According to HSE, Sn on a lattice site adjacent to S on a lattice site in diamond cubic Si (charge +1, spin 1/2, about C3v symmetry, nucleus: Si with 4 Si at 2.36 Å, 5.85 Å from the atom with the most spin, mean of 3 alike) (remark: probably depends on the cell's size) has a spin density integrated over the atom's Voronoi cell of 0.005 electrons, a s-projected spin magnetization within the atom's PAW sphere of 0.001 electrons and a spin-up minus spin-down p occupation in the atom's PAW sphere of 0.001 electrons.
According to r2SCAN on HSE06 geometries, Pt replacing Si in 4H-SiC [P6$_{3}$mc] (4H polytype, charge -1, spin 3/2, on the hexagonal site of Si, about C3v symmetry, nucleus: C with 4 Si at 1.87 to 1.89 Å, 4.77 Å from the atom with the most spin, mean of 9 alike) has a spin density integrated over the atom's Voronoi cell of 0.029 electrons.
According to PBEsol on HSE06 geometries, C on O's site next to La on Hf's site in monoclinic HfO2 [P21/c] (charge 0, spin 1/2, on the O site with 4 Hf at a mean 2.20 Å, about C1 symmetry, nucleus: Hf with 6 O at 2.00 to 2.35 Å and 1 C at 2.13 Å, 2.13 Å from the atom with the most spin) has a spin density integrated over the atom's Voronoi cell of 0.009 electrons.